GaAl6P3As4 (C2/m, monoclinic), point defect Mg_Al (next to 5 As and 1 P), sublattice concentration 1/18; GGA-PBEsol; substitution energy -0.18 eV
KBa3Nb4O12 (P4/mmm, tetragonal), point defect N_O (site 3 of 3), sublattice concentration 1/24; HSE06 (remark: doubtful); substitution energy 2.79 eV